## TiWO4 (Cmmm), -2.4% biaxial strain in the (001) plane
DFT (PBE) results
lattice parameter a: 6.515 angstrom
lattice constant b: 6.751 angstrom
c-axis length: 2.936 angstrom
crystal density: 7.603 g/cm³
mean nearest-neighbor separation: 1.961 angstrom
minimum first-shell distance around W: 1.943 angstrom

## GaLaSrO4 (I4mm)
DFT (PBEsol) results
lattice parameter a: 3.841 angstrom
c-axis length: 12.49 angstrom
crystal density: 6.493 g/cm³
mean nearest-neighbor separation: 2.104 angstrom
minimum first-shell distance around O: 1.926 angstrom
longest O–neighbour distance in the first coordination sphere: 2.405 angstrom
measured: GaLaSrO4 (K2NiF4 type, I4/mmm): density 6.388 g/cm³

## ordered In0.5Al1.5O3 (R3), (0001) biaxial strain, ε = +1%
DFT (PBEsol) results
lattice parameter a: 5.014 angstrom
c-axis length: 13.24 angstrom
crystal density: 5.042 g/cm³
mean nearest-neighbor separation: 1.909 angstrom
minimum first-shell distance around In: 2.077 angstrom
longest In–neighbour distance in the first coordination sphere: 2.291 angstrom

## BaPbHf2O6 (P4/mmm), -4.5% biaxial strain in the (001) plane
DFT (PBEsol) results
lattice parameter a: 3.946 angstrom
c-axis length: 8.477 angstrom
crystal density: 10.03 g/cm³
mean nearest-neighbor separation: 2.166 angstrom
minimum first-shell distance around Hf: 1.973 angstrom
longest Hf–neighbour distance in the first coordination sphere: 2.143 angstrom